MgHfO3 (R32)
functional: r²SCAN
unit-cell parameter a: 5.238 Å
length of lattice vector c: 15.20 Å
D$_{calc}$: 6.919 g/cm3
mean nearest-neighbour distance: 2.051 Å

Mg4Pt3AuGa2 (C2), +2% biaxial strain in the (001) plane
functional: PET-OMAD-S (machine-learned potential)
softest optical mode frequency at q = 0 (negative if unstable): 51.54 cm⁻¹

Sc4Ti2MgZnN2 (I4/mmm)
functional: r²SCAN
remark: doubtful: the cell and its end members may not have kept one structure
ΔH$_{mix}$ relative to Sc$_2$TiZnN (P4/mmm) and Sc$_2$TiMgN (P4/mmm): 11.30 meV atom⁻¹

orthorhombic B2 Re1 Ti1 (Amm2)
functional: PBEsol
density of states within about 0.2 eV of the Fermi energy: 0.421 states/eV per atom
avg. Fermi velocity v$_F$: 4.722 10⁵ m/s
polycrystalline shear modulus in the Voigt-Reuss-Hill approximation: 212.0 GPa
E$_{VRH}$: 517.7 GPa
Poisson's ratio (Hill): 0.221
longitudinal sound velocity v$_l$ (polycrystalline): 7.395 km s⁻¹